| formula | space group | system | functional | result |
|---|---|---|---|---|
| V2O5 | Pmma | - | WC | DOS near EF (about ±0.4 eV) 0.175 states/eV per atom |
| Au6Al | R-3 | 20 GPa | PBEsol+SOC | DOS near EF (about ±0.2 eV) 0.295 states/eV per atom |